DFT results

compound  space group  system  method  remark  result
tetragonal Cu$_2$HgS$_4$Ti  I-42m, No. 121  +1.5% uniaxial deformation along [100]  PBEsol  -  calculated direct band gap 0.428 eV
orthorhombic NiRuSi$_3$V  Pmm2, No. 25  -  MACE-MPA-0 (machine-learned potential)  -  shear modulus (VRH average) 34.66 GPa; Young's modulus (Voigt–Reuss–Hill average) 96.48 GPa; VRH Poisson's ratio 0.392; polycrystalline P-wave velocity 5.919 km s⁻¹; transverse elastic wave velocity in the polycrystal 2.495 km s⁻¹; Debye characteristic temperature from elastic data 343.2 K
monoclinic Hf$_2$PtS$_2$Se$_4$  Cm, No. 8  +2% uniaxial deformation along [001]  r²SCAN+D3(BJ)  -  strain energy E$_s$ 0.480 meV per atom; uniaxial stress (tension positive) 0.380 GPa
MgCd6ZnS8  P-42m  at 4 GPa  HSE06  -  volume 23.0 Å³/atom
orthorhombic HgInLaTe$_3$  Cmcm, No. 63  -  PBEsol  -  unit-cell edge length a 4.475 angstrom; unit-cell parameter b 14.85 angstrom; unit cell dimension c 11.61 angstrom; mass density 7.205 g/cm3; avg. NN distance r$_{NN}$ 2.985 angstrom
rhombohedral AgCo$_7$Ta$_4$  R-3m, No. 166  -  HSE06  -  calculated electronic band gap 0.00 eV
tetragonal Ca$_2$FeO$_6$Pb  I4/m, No. 87  lattice fixed to that of Sr$_2$FePbO$_6$  LDA  -  average DOS within approximately ±0.2 eV of the Fermi level 0.507 states/eV per atom; degree of spin polarisation around E$_F$ -56.57 %; maximum local spin moment 2.251 μ_B
trigonal ordered Ga$_{0.625}$Al$_{0.375}$Se$_{0.875}$S$_{0.125}$  P3m1, No. 156  sheared by +4.5% between the [11-20] and [0001] axes  HSE06+D3(BJ)  -  calculated electronic band gap 1.71 eV
M-type LuTaO4  C2/c  -0.5% biaxial strain in the (001) plane  HSE06  -  calculated direct band gap 5.785 eV; m$_h$* (harmonic average over directions) 1.712 m0; strain energy E$_s$ 0.554 meV per atom; average in-plane stress (σ$_{xx}$ + σ$_{yy}$)/2 (tensile > 0) -1.407 GPa
orthorhombic AgCNTe  Pnnm, No. 58  -  PBEsol  -  energy at which optical absorption first reaches 10 per micrometre 2.643 eV; reflectivity at 589 nm 21.77 %; 589 nm refractive index 2.709; Im(ñ) at 589 nm 0.306; 193 nm refractive index 1.675; Im(ñ) at 193 nm 1.077
dhcp Co  P63/mmc  no spin  LDA  -  average DOS within approximately ±0.4 eV of the Fermi level 2.275 states/eV per atom
triclinic C$_{16}$H$_4$F$_{10}$N$_4$  P-1, No. 2  at a pressure of 1 GPa  DSH  -  calculated direct band gap 5.092 eV
cubic ordered Na$_{0.25}$Li$_{0.75}$TaO$_3$  Im-3, No. 204  -  PBEsol  -  calculated direct band gap 3.115 eV
LaMn2Sn2  I4/mmm  -  r2SCAN  -  volume 24.0 Å³/atom
tetragonal PPdRh  P4/nmm, No. 129  -  PBEsol  -  volume 14.0 Å³/atom
cubic AgCr$_4$S$_8$Zn  F-43m, No. 216  -  r2SCAN  -  unit-cell edge length a 10.07 angstrom; mass density 4.143 g/cm3; avg. NN distance r$_{NN}$ 2.370 angstrom
trigonal CaO$_6$SZr  P312, No. 149  -  r2SCAN  -  mass density 3.956 g/cm3; avg. NN distance r$_{NN}$ 1.806 angstrom; unit-cell edge length a 5.086 angstrom; unit cell dimension c 4.859 angstrom; average S-site bond length (6 nearest neighbors) 1.681 angstrom
rhombohedral Al$_3$Ta$_2$Ti$_2$  R-3m, No. 166  -  r²SCAN+SOC  -  average DOS within approximately ±0.2 eV of the Fermi level 0.846 states/eV per atom
tetragonal CdGa$_2$Te$_4$  P-42m, No. 111  lattice fixed to that of MgGa$_2$Te$_4$  r2SCAN  -  calculated electronic band gap 0.97 eV
monoclinic O$_4$WZn  -  -  r2SCAN  -  conduction-band effective mass 1.43 m0
trigonal MgMn$_3$SSe$_3$  P3m1, No. 156  -  PBEsol  -  magnetic moment 1.87 μB per atom
trigonal MgMnO$_6$Te  P312, No. 149  at a pressure of 6 GPa  DD-r²SCANH  not the ground state  maximum local spin moment 2.884 μ_B
PtSe2  P63/mmc  -  rev-vdW-DF2  -  average DOS within approximately ±0.2 eV of the Fermi level 0.561 states/eV per atom; total energy with respect to the P21/c structure 253.9 meV per atom
NiMoO4  Cmcm  spins up-down-up-down  r2SCAN  -  magnetic moment 0.00 μB per atom